Computed values

Calculations on a cadmium dopant on a zinc site (site 1 of 3) in tetragonal YbZn₁₁ in I4₁/amd, no. 141 (1 of 22 replaced) with MS1 yield a density of states within about 0.4 eV of the Fermi energy of 0.184 states/eV per atom. With DFT (PBEsol), we obtain for neutral ruthenium on the aluminum site (site 4 of 6) in tetragonal Ru₃IrCu₂Al₆ in P4mm, no. 99 (48-atom supercell) a density of states within about 0.4 eV of the Fermi energy of 0.498 states/eV per atom. With r2SCAN+rVV10, we obtain for a neutral vacant aluminum site (next to 3 Co and 3 Cu) in trigonal Hf₂CoCu₃Al₂ in P3m1, no. 156 (32-atom supercell) a density of states within about 0.4 eV of the Fermi energy of 0.522 states/eV per atom. With DFT (r2SCAN), we obtain for orthorhombic LaCoPdP₂ in Cmme, no. 67 a density of states within about 0.4 eV of the Fermi energy of 0.422 states/eV per atom. Calculations on orthorhombic SnGe₁₁ in Pmm2, no. 25 with GFN1-xTB (tight binding) yield a density of states within about 0.4 eV of the Fermi energy of 0.070 states/eV per atom. With AM05, we obtain for a neutral vacant tantalum site (6-fold site) in hexagonal Ta₃InB₂ in P6₃/mmc, no. 194 (36-atom supercell) a density of states within about 0.4 eV of the Fermi energy of 0.376 states/eV per atom. Calculations on monoclinic Zr₂Ti₃VN₈ in Cm, no. 8 with DFT (r2SCAN) yield a density of states within about 0.4 eV of the Fermi energy of 0.119 states/eV per atom. With DFT (r2SCAN), we obtain for monoclinic Zr₂Pt₄S₆AsSe₅ in Cm, no. 8 (pair in the close arrangement) a density of states within about 0.4 eV of the Fermi energy of 0.173 states/eV per atom. Calculations on orthorhombic HfVGe in Fmmm, no. 69 with DFT-LDA yield a density of states within about 0.4 eV of the Fermi energy of 0.600 states/eV per atom. Calculations on a neutral vacant silver site in tetragonal Ag₂Zn₅Al in I4/mmm, no. 139 (32-atom supercell) with hybrid DFT (HSE06) yield a density of states within about 0.4 eV of the Fermi energy of 0.250 states/eV per atom. Calculations on a lanthanum dopant on an yttrium site (next to 3 S and 3 Se) in rhombohedral Y₈CSe₃S₄ in R3̄m, no. 166 (1 of 16 replaced) with HSEsol yield a density of states within about 0.4 eV of the Fermi energy of 0.290 states/eV per atom. With DFT (r2SCAN), we obtain for a neutral native copper interstitial in tetragonal Ca₂IrCuN in P4/mmm, no. 123 (30-atom supercell) a density of states within about 0.4 eV of the Fermi energy of 0.345 states/eV per atom. With DFT (PBEsol), we obtain for neutral palladium on the selenium site (next to 4 Ni) in tetragonal PdNi₅Se₈ in I4̄m2, no. 119 (28-atom supercell) a density of states within about 0.4 eV of the Fermi energy of 0.546 states/eV per atom. Calculations on a neutral vacant niobium site (site 3 of 3) in trigonal Nb₃Mo₃CN₅ in P3m1, no. 156 (48-atom supercell) with hybrid DFT (HSE06) yield a density of states within about 0.4 eV of the Fermi energy of 0.332 states/eV per atom. With hybrid DFT (HSE06), we obtain for tetragonal Y₅Bi₄Te in I4/m, no. 87 (remark: doubtful) a density of states within about 0.4 eV of the Fermi energy of 0.250 states/eV per atom. With WC, we obtain for a neutral vacant molybdenum site (next to 8 Mo) in tetragonal NbW₂Mo₅ in I4/mmm, no. 139 (32-atom supercell) a density of states within about 0.4 eV of the Fermi energy of 0.616 states/eV per atom. Calculations on an iridium dopant on a titanium site (12-fold site) in tetragonal Ti₅Se₄ in I4/m, no. 87 (1 of 15 replaced) with OFR2 yield a density of states within about 0.4 eV of the Fermi energy of 0.778 states/eV per atom. With r2SCAN+SOC, we obtain for a neutral C vacancy in La9In3C2 in P-3m1 (28-atom cell) a density of states within about 0.4 eV of the Fermi energy of 0.879 states/eV per atom. Calculations on tetragonal Ti₃PtO in I4/mcm, no. 140 with DFT-LDA yield a density of states within about 0.4 eV of the Fermi energy of 0.976 states/eV per atom. Calculations on a germanium dopant on an arsenic site (next to 2 Bi and 4 Sb) in monoclinic BiSbAs₂ in Pm, no. 6 (1 of 16 replaced) with DFT (r2SCAN) yield a density of states within about 0.4 eV of the Fermi energy of 0.154 states/eV per atom. Calculations on an antimony dopant on an iron site (15-fold site) in η-Fe₅Si₃ (1 of 20 replaced) with hybrid DFT (HSE06) yield a density of states within about 0.4 eV of the Fermi energy of 0.240 states/eV per atom, a spin polarisation in the vicinity of the Fermi level of -31.16 % and a largest local spin magnetic moment μ_spin of 2.712 Bohr magnetons. Calculations on a ruthenium dopant on a platinum site in Cu3Au-type MnPt₃ (1 of 24 replaced) with DFT (r2SCAN) (remark: doubtful) yield a density of states within about 0.4 eV of the Fermi energy of 0.694 states/eV per atom, a spin polarisation in the vicinity of the Fermi level of 12.89 %, a cell spin magnetic moment of 33.5 Bohr magnetons and a largest local spin magnetic moment μ_spin of 4.128 Bohr magnetons. With r2SCAN+SOC, we obtain for an arsenic dopant on a silicon site in orthorhombic Ti₃Si in Cmcm, no. 63 (1 of 8 replaced) (remark: doubtful: the cells may differ in a second way, such as a distortion that only some of them made, so their differences needn't come from the stated change) a density of states within about 0.4 eV of the Fermi energy of 0.925 states/eV per atom. Calculations on tetragonal MgY₄Te₅ in I4/m, no. 87 with v2-sregTM yield a density of states within about 0.4 eV of the Fermi energy of 0.595 states/eV per atom. Calculations on neutral magnesium on the aluminum site in trigonal Mg₃RhAl₃Si₂ in P31m, no. 157 (54-atom supercell) with DFT (PBEsol) yield a density of states within about 0.4 eV of the Fermi energy of 0.330 states/eV per atom. Calculations on Ba2AuSn3 in Fmmm with DFT (PBEsol) yield a density of states within about 0.4 eV of the Fermi energy of 0.418 states/eV per atom. Calculations on tetragonal Ta₄CrC₄ in I4/m, no. 87 with DFT (PBEsol) yield a density of states within about 0.4 eV of the Fermi energy of 0.359 states/eV per atom. Calculations on a neutral vacant iridium site (site 3 of 4) in monoclinic ZrTa₃Ir₄Si₄ in Pm, no. 6 (24-atom supercell) with vdW-DF3-opt1 yield a density of states within about 0.4 eV of the Fermi energy of 0.450 states/eV per atom. Calculations on tetragonal Ga₃Bi in P4mm, no. 99 with DFT (r2SCAN) (remark: doubtful) yield a density of states within about 0.4 eV of the Fermi energy of 0.452 states/eV per atom. With HSEsol, we obtain for a neutral native vanadium interstitial in hexagonal V₅P₃ in P6₃/mcm, no. 193 (32-atom supercell) a density of states within about 0.4 eV of the Fermi energy of 0.555 states/eV per atom. With DFT (r2SCAN), we obtain for neutral cobalt on the iridium site in tetragonal Ir₂CoAl₃ in P4/mmm, no. 123 (24-atom supercell) a density of states within about 0.4 eV of the Fermi energy of 0.223 states/eV per atom, a spin polarisation in the vicinity of the Fermi level of 36.04 %, a cell spin magnetic moment of 1.961 Bohr magnetons and a largest local spin magnetic moment μ_spin of 0.750 Bohr magnetons. With DFT (r2SCAN), we obtain for a neutral vacant gallium site in hexagonal BaPd₃Ga₂ in P6/mmm, no. 191 (36-atom supercell) a density of states within about 0.4 eV of the Fermi energy of 0.308 states/eV per atom.